First-principles data

| Formula | Space group | Method | Remark | Heat of formation [eV per atom] |
|---|---|---|---|---|
| Au4CuGa | Cmmm | optB86b-vdW | doubtful: it includes the strain energy of another functional's geometry | -0.09 |
| InIrLi2 | I4/mmm | SG4 | - | -0.14 |
| Bi5As4S | Immm | PET-OMat-S (machine-learned potential) | - | -0.01 |
| Al5As3Se3 | Pmm2 | LDA | doubtful: it includes the strain energy of another functional's geometry | -0.65 |
| Cu3BiSe4 | I-42m | PET-OMat-S (machine-learned potential) | - | -0.19 |
| Mg5PrY2 | I4/mmm | SOGGA | doubtful: it includes the strain energy of another functional's geometry | -0.03 |
| MgHg2S3 | Cc | r2SCAN | - | -0.67 |
| RbTlIn2ICl3 | Pm | PET-OMat-S (machine-learned potential) | - | -1.18 |
| Fe3CoNi12 | P4/mmm | PET-OMat-S (machine-learned potential) | - | -0.06 |
| Pd4Ag2Hg | Immm | HSE06 | - | -0.19 |
| Sc2TeSe | Cm | r2SCAN | - | -1.49 |
| Al2SeS | P-3m1 | rev-vdW-DF2 | - | -0.87 |
| LaZn2In | Pmma | PET-OMat-S (machine-learned potential) | - | -0.39 |
| BaSrCa4P2As2 | I4mm | PBEsol | - | -0.98 |
| ZnGaF5 | Immm | HSE06 | - | -2.61 |
| Zr6IrSb2 | P-62m | r2SCAN | - | -0.80 |